InPtSr$_2$O$_6$ (P2$_1$/c) / DFT-r2SCAN / states at the Fermi level: 0.50 per eV per atom
PdRhNi (Pmm2) / DFT-r2SCAN / states at the Fermi level: 1.16 per eV per atom
BiInRh (F$\bar{4}$3m) / DFT-r2SCAN / states at the Fermi level: 0.41 per eV per atom
Pd$_3$Sr$_4$P (Pmm2) / DFT-r2SCAN / states at the Fermi level: 0.39 per eV per atom
Ga$_2$Rh$_4$NiFe (P4/mmm) / DFT-r2SCAN / states at the Fermi level: 0.64 per eV per atom
FrRb2As (Cmcm) / r2SCAN+rVV10 / states at the Fermi level: 0.12 per eV per atom
Al$_2$CoZr$_6$ (P$\bar{6}$2m) / DFT-r2SCAN / states at the Fermi level: 0.99 per eV per atom
Rh$_2$CeNa$_3$Se$_6$ (C2/m) / DFT-r2SCAN / states at the Fermi level: 0.31 per eV per atom
Sn$_4$Zr$_3$Sc$_2$ (P2$_1$/c) / DFT-r2SCAN / states at the Fermi level: 0.63 per eV per atom
NiRb$_2$Br$_6$ (Fm$\bar{3}$m) / r2SCAN+U+rVV10 / states at the Fermi level: 0.51 per eV per atom
Sc$_5$TeSe$_5$ (C2/m) / DFT-r2SCAN / states at the Fermi level: 0.46 per eV per atom
GaPd$_7$ (Fm$\bar{3}$m) / DFT-r2SCAN / states at the Fermi level: 1.35 per eV per atom
Co$_2$FeCr (P4/mmm) / DFT-r2SCAN / states at the Fermi level: 0.68 per eV per atom
GaPdYCa (F$\bar{4}$3m) / DFT-r2SCAN / states at the Fermi level: 0.58 per eV per atom
Nb2VW (Fm-3m) / DFT-r2SCAN / states at the Fermi level: 0.94 per eV per atom
GaRh$_3$Ti$_2$ (P$\bar{3}$m1) / DFT-r2SCAN / states at the Fermi level: 0.87 per eV per atom